DFT results

Calculations on As2Ga2In2NP [#6] with PET-OMat-S (machine-learned potential) yield an energy of formation of -0.17 eV per atom. With optPBE-vdW, we obtain for Ba2Rh [Fm-3m] an energy of formation of -0.23 eV per atom.